First-principles data

Within DFT (r2SCAN), an O atom (bonded to 2 In, 1 Ga and 1 Zn; 2.88 Å from the defect) at an O vacancy (charge 0; the missing O was bonded to 3 In and 1 Ga; nearest metals Ga at 1.8 Å, In at 2.0 Å, In at 2.3 Å, In at 2.6 Å and Ga at 3.6 Å) in amorphous InGaZnO4 (remark: not checked against measurements; a learned potential made the glass; it may ionize in a larger cell; with the core hole its sign may differ) is found to have an initial-state ΔBE(O 1s) vs. the O mean in the defect-free film of -0.41 eV and an initial-state oxygen 1s core-electron binding energy minus that of the same atom without the defect of 0.07 eV.